Formula; Symmetry; Case; Functional; Remark; ΔE_sub [eV]
Na2InBiI6; R3; Si substituting for Bi, 1 in 4; hybrid DFT (HSE06); doubtful; 1.9
NiAl2O4; I41/amd; Sn substituting for Ni, 1 in 4; DFT (r2SCAN); doubtful: it includes the strain energy of another functional's geometry; 0.3
Sc3CoIn; P63/mmc; Ni substituting for Co, 1 in 6; SCAN+rVV10; doubtful: it includes the strain energy of another functional's geometry; -0.4
rhombohedral Cd5S3Te2; No. 160; point defect I_S (site 2 of 3), 1 in 12; DFT (LDA); doubtful: it includes the strain energy of another functional's geometry; 0.6